Computed values

r2SCAN+SOC run on Sr4PN3 in No. 8 (remark: doubtful: the cell and its end members may not have kept one structure) finished: energy of mixing from SrN and SrP in the C2/m structure = 26.26 meV/atom